F–Si(100)(2×1) with one Si–F bond per dimer atom, Cl atom (bonded to Si of the surface; one of 2 alike) of reacted Cl2 (split into 2 × Cl (on Si)), θ = 0.85 nm⁻²; PBEsol ΔSCF on r2SCAN+rVV10 geometries (remark: other products may be lower); binding energy Eb of the chlorine 2p3/2 level with respect to the vacuum level of the surface without adsorbates (calibrated to one measured line) 205.35 eV
the gas-phase dissociative electron attachment e⁻ + HfCp2H2 → HfCpH2⁻ + Cp; B2GP-PLYP-D3(BJ)//ωB97X-D3(BJ) (remark: not checked against measurements; a ground state's spin is unsure); 0 K thermochemical threshold energy 4.65 eV
e + ScCl3(C2H4) → C2H4 + ScCl3+ + 2e (dissociative ionization, gas phase); ωB97M-V//ωB97X-D3(BJ) (remark: not checked against measurements); 0 K thermochemical threshold energy 11.76 eV
dissociation AlH(acac)* → AlH* + acac* on the Al/Co-terminated CoAl(110) surface, acac: acetylacetonate; rev-vdW-DF2 (remark: this method puts whole depositions too far uphill); reaction energy relative to isolated adsorbed species, without coadsorbate interactions 1.03 eV
cyclo[CH(CH3)CH2CH2CH2CH2] adsorbed on Si-terminated ZrSi2(021) (axes c < a < b); rev-vdW-DF2 (remark: this method missed its lab check on binding energies); harmonic ΔG_ads at 200 °C, 10 Pa 0.71 eV; harmonic ΔG_ads at 300 °C, 10 Pa 0.96 eV; harmonic ΔG_ads at 400 °C, 10 Pa 1.20 eV
hydroxylated α-Al2O3(0001), with 15.3 bridging OH per nm², surface O atom (bonded to H and 2 Al, and to Ti of the adsorbate; donating 2 H bonds to O; 0.1 Å above the adsorbate-free surface's top heavy atom) beside intact adsorbed Ti(OiPr)4, coverage 0.73 per nm²; HSE06 ΔSCF on r2SCAN+rVV10 geometries (remark: its lab check passed, but had no case like this); binding energy Eb of the oxygen 1s level with respect to the vacuum level of the surface without adsorbates (calibrated to one measured line) 535.56 eV; O 1s binding energy shift relative to the substrate peak 1.41 eV
a 3-atom Rh cluster on Ag(111), unreacted with the surface; PBEsol (remark: the same calculation in r2SCAN+rVV10 missed its lab check); energy of the heaped or upright form less the flat-lying form 1.72 eV
monoclinic ZrO2 (P21/c), interstitial Hf, in the lowest form on its migration path; r2SCAN (remark: a rival form or path lies close; not checked against measurements); relaxation volume of the defect with charge +4, electron chemical potential at the VBM 20.3 Å3; ΔV_rel (q = +4, EF = EC) 20.8 Å3
a-In2O3, O atom (bonded to 3 In; 2.69 Å from the defect) at interstitial H (charge -1; as a hydroxyl; nearest metals In at 2.7 Å, In at 2.9 Å, In at 2.9 Å, In at 3.0 Å and In at 3.2 Å); HSE06 on r2SCAN geometries (remark: such values missed their lab check; a learned potential made the glass; the structure isn't a minimum in HSE06; it may ionize in a larger cell; metals trap two of the electrons, and in HSE06 such forms are almost never as stable as charge +1; includes a lasting rearrangement of the glass); ¹⁷O quadrupole coupling constant (C_Q) 5.55 MHz
alpha-quartz SiO2 (P3221), B on Si's site next to interstitial Cu, charge -1, spin 1/2, about C2 symmetry, nucleus: B with 4 O at 1.43 to 1.51 Å, part of the defect, 2.65 Å from the atom with the most spin; DD-PBE0 on HSE06 geometries (remark: this charge is never the stable one); isotropic ¹¹B hyperfine coupling constant 0.29 MHz; A_dip(¹¹B) (A∥ = A_iso + 2A_dip) 0.29 MHz; e²qQ/h for ¹¹B -0.90 MHz; integrated spin magnetization in the atom's Voronoi volume 0.000 electrons
B-doped Σ7 (321)[-111] symmetric tilt grain boundary in fcc Ir, solute concentration at the boundary of 1 atom/0.83 nm²; RPBE (remark: the same calculation in r2SCAN missed its lab check); segregation energy at the most stable site, relative to an interstitial site in bulk Ir (negative = favorable segregation) -1.49 eV
aqueous conversion of [Cu(H2P2O7)(H2O)5] (octahedral, doublet, ligand bound by 1 phosphoryl O, protonated at phosphoryl O ×2) to [Cu(H2P2O7)(H2O)3] (square pyramidal, doublet, ligand bound by 2 phosphoryl O, protonated at phosphoryl O ×2), balanced by liquid water; ligand, in any protonation state: pyrophosphate; PBE0-D3(BJ)/SMD//B3LYP-D4 with no outer waters (remark: not checked against measurements); standard Gibbs energy change (ΔG°, 25 °C) -14.0 kJ/mol